DFT results

MACE-MPA-0 (machine-learned potential) predicts that Rb2Ga2SiGe (space group P-6m2) (+3% biaxial strain in the (0001) plane) (remark: without LO-TO splitting) has a highest-frequency Γ mode without LO–TO splitting of 246 1/cm.

DFT-PBEsol predicts that Sc$_2$InAlN$_4$ (space group Pm) (-1% [010] uniaxial strain) has a volume of 13.3 Å3/atom.

hybrid DFT (HSE06) gives PbMg$_2$S$_2$Se (space group Cmc2$_1$) a calculated band gap of 2.57 eV.

AM05 predicts that VSSe (space group P3m1) has a total magnetic moment per atom of 0.22 μ_B/atom.

DFT-PBEsol gives Li2CaSi (space group F-43m) (remark: doubtful: the gap is so narrow that the bands may be inverted) a reciprocal of the direction-averaged inverse hole effective mass of 0.614 m₀.

mBEEF predicts that CuGaO2 (space group I-42d) has a heat of formation of -1.36 eV/atom.

DFT (r2SCAN) gives CoIr$_3$Sb$_4$Se$_4$ (space group R3) a reciprocal of the direction-averaged inverse hole effective mass of 0.400 m₀.

mBEEF gives YMn2Si2 (space group I4/mmm) (remark: doubtful) a heat of formation of -0.54 eV/atom.

DFT (r2SCAN) gives α-titanium (space group P6$_3$/mmc) (uniaxial ε_[1$\bar{1}$00] = -2.4%, ε$_⊥$ = 0) a bulk resistivity at room temperature of 45.8 uOhm cm. As measured, unstrained Ti (α hcp, P63/mmc) has a resistivity of 42 μΩ cm.

vdW-DF-cx gives Ta6Te3S (space group Amm2) (remark: doubtful: it includes the strain energy of another functional's geometry) an alloy formation enthalpy from the I4/mmm parent compounds Ta$_3$Te$_2$ and Ta$_3$S$_2$ of 10.37 meV/atom.

MACE-MPA-0+D3(BJ) (machine-learned potential) predicts that Cu2CdSiTe2S2 (space group Fmm2) has a transverse wave speed c$_T$ in a polycrystalline solid of 1.830 km s⁻¹ and a Debye temperature Θ$_D$ from the average sound velocity of 216.0 K.

hybrid DFT (HSE06) predicts that YCo2P2 (space group I4/mmm) (-2.4% biaxial strain in the (100) plane, other dimensions held) (remark: without LO-TO splitting) has a highest-frequency Γ mode without LO–TO splitting of 466 1/cm.

DFT (r2SCAN) predicts that RuCoGa$_2$ (space group P4/mmm) has a ρ$_{calc}$ of 9.865 g cm⁻³, a mean nearest-neighbour (NN) spacing of 2.539 Å, a lattice parameter along the a axis of 4.116 Å, a c-axis length of 2.975 Å and a ⟨d$_{NN}$⟩ (Co site, 14-fold coordination) of 2.708 Å.

DFT (LDA) gives GaAl$_2$N$_2$P (space group P3m1) an average DOS within approximately ±0.2 eV of the Fermi level of 0.091 states/eV per atom.

PET-OMat-S (machine-learned potential) gives Au$_2$Ga$_2$Sn (space group P$\bar{3}$m1) (remark: without LO-TO splitting) a highest-frequency Γ mode without LO–TO splitting of 144 1/cm.

hybrid DFT (HSE06) predicts that Mn$_4$Pt$_4$BiSb$_3$ (space group P$\bar{4}$3m) has a volume of 20.6 Å3/atom.

hybrid DFT (HSE06) predicts that ZnLaSn (space group P4/nmm) (in the MgLaSn lattice) has an average DOS within approximately ±0.2 eV of the Fermi level of 0.569 states/eV per atom.

DFT-PBEsol gives Cs2TlInBr4 (space group P2/m) (remark: without LO-TO splitting) a highest-frequency Γ mode without LO–TO splitting of 90 1/cm.

PBEsol+D3(BJ) gives MgCdSTe (space group P3m1) (+1% [0001] uniaxial strain) (remark: without LO-TO splitting) a highest-frequency Γ mode without LO–TO splitting of 359 1/cm.

PET-OMat-S (machine-learned potential) predicts that ordered Si$_{0.125}$Ge$_{0.875}$ (space group I$\bar{4}$2m) has a heat of formation of 0.01 eV/atom.

SCAN+rVV10 gives Sr$_4$PbTe$_5$ (space group I4/mmm) (remark: doubtful: it includes the strain energy of another functional's geometry) a heat of formation of -1.63 eV/atom.

HISS gives In$_5$GaAs$_2$Sb$_4$ (space group C2) (+3% (001) biaxial strain) a volume of 32.1 Å3/atom.

PBEsol+DMFT gives BaMn$_2$NAs (space group I4mm) a largest long-lived d-shell local moment in the paramagnetic state of 1.578 μB, a highest instantaneous on-site magnetic moment of the d electrons of 2.463 μB and a mass enhancement factor of 3.717.

BLYP gives YAgSeS (space group P3m1) (+1% (0001) biaxial strain) a calculated band gap of 1.73 eV.

WC gives ZrSi2 (space group Cmcm) (-3% uniaxial strain along [100]) an average DOS within approximately ±0.2 eV of the Fermi level of 0.237 states/eV per atom.

hybrid DFT (HSE06) predicts that Na2LiGaF6 (space group Fm-3m) has a calculated lowest direct bandgap of 8.402 eV.

DFT (r2SCAN) gives Cd$_4$Hg$_2$S$_3$TeSe$_2$ (space group Cm) ((001) biaxial strain, ε$_∥$ = -3.6%, ε$_⊥$ = 0) an elastic strain energy of 28.17 meV/atom and a mean in-plane stress (negative in compression) of -4.754 GPa.

PET-OMat-S (machine-learned potential) predicts that Lu$_2$RhNi (space group P4/mmm) has a volume of 18.4 Å3/atom.

DFT-PBEsol predicts that Mg2AgAlS4 (space group I-42m) has a reciprocal of the direction-averaged inverse hole effective mass of 1.796 m₀, a Hill shear modulus of 19.46 GPa, a VRH Young's modulus of 53.04 GPa, an elastic tensor component C$_{11}$ of 81.38 GPa, an elastic tensor component C$_{12}$ of 58.10 GPa and an elastic tensor component C$_{13}$ of 56.58 GPa.

DFT-PBEsol predicts that LaFeMoC2 (space group I-4m2) has an average DOS within approximately ±0.4 eV of the Fermi level of 0.676 states/eV per atom, a Γ-point frequency of the computational cell's topmost phonon branch of 597.2 1/cm and an alloy formation enthalpy from the I4/mmm parent compounds LaFe$_2$C$_2$ and LaMo$_2$C$_2$ of 43.60 meV/atom.

AM05 gives TiMo$_2$CN$_2$ (space group P3m1) an average DOS within approximately ±0.2 eV of the Fermi level of 0.415 states/eV per atom and a maximum atom-resolved spin moment of 0.000 μB.

revTPSS predicts that Al$_3$NPAs (space group Imm2) (-2% (001) biaxial strain) has an elastic strain energy of 6.236 meV/atom and a mean in-plane stress (negative in compression) of -2.949 GPa.